Simulation summary

Calculations on TiHfSe₄ (P-6m2, no. 187) with PBE+D3(BJ) yield an average volume per atom of 23 Å^3/atom.
With PBEsol, we obtain for BaCaTi2O6 (Imm2) a lowest Γ-point phonon frequency excluding acoustic modes (imaginary reported as negative) of -102.3 cm-1, a ⟨ε∞⟩ of 5.897 and a directionally averaged long-wavelength refractive index of 2.428.
Calculations on ceria (CeO2) (Fm-3m) (-2% biaxial strain in the (111) plane) with SevenNet-0 (machine-learned potential) yield an E_strained − E_unstrained of 7.193 meV atom⁻¹ and a mean in-plane stress σ∥ (positive = tensile) of -4.396 GPa.
Calculations on Na₆O₂BrI (P4/mmm, no. 123) (-0.5% biaxial strain parallel to (100)) with MACE-MPA-0 (machine-learned potential) yield an average volume per atom of 21 Å^3/atom.